First-principles data

## Pb2SbNbO6 (No. 25)
r2SCAN meta-GGA results
formation energy from the elements: -1.8 eV per atom